* BiO2 in C2/c: r2SCAN+rVV10 formation energy per atom -1.17 eV atom⁻¹
* PbP₂S₆ in Fdd2: r2SCAN+rVV10 formation energy per atom -0.33 eV atom⁻¹
* ilmenite TiSnO₃: r²SCAN formation energy per atom -2.55 eV atom⁻¹
* YCu₂Ga intermetallic in Fm-3m: LDA formation energy per atom -0.35 eV atom⁻¹